{"compound": "aqueous-phase hydrolysis of the Ge-O linkage by water in the Ge(OH)F₂-OGe(OH)₃ cluster representing GeO₂", "system": "3 further explicit waters, in pure water, associative path", "method": "LC-ωPBE-D3(BJ)/SMD//B3LYP-D4", "remark": "this method missed its lab check", "free energy of the pre-reaction complex with respect to the isolated reactants at 25 °C [kJ/mol]": 7.7, "Gibbs free energy of the first transition state (Ge-O bond formation) relative to the separated reactants at 25 °C [kJ/mol]": 14.7, "relative free energy ΔG of the adduct IM1 at 25 °C (separated reactants taken as zero) [kJ/mol]": -3.9, "G_rel(TS2) at 25 °C (Ge–O bond making, isolated reactants = 0) [kJ/mol]": 1.3, "second-intermediate free energy referenced to the free reactants (adduct, 25 °C) [kJ/mol]": -8.6, "relative free energy ΔG of the adduct INT3 at 25 °C with the separated reactants as reference [kJ/mol]": 11.0}
{"compound": "β-silicon nitride", "system": "magnesium-vacancy pair (Mg_Si–V_N), on the N site with 3 Si neighbours at a mean 1.73 Å, net spin 0 μB at charge -1 and 1 μB at charge -2", "method": "HISS", "remark": "such values missed their lab check", "emission FWHM at 0 K for hole capture in charge state -2 [eV]": 0.56}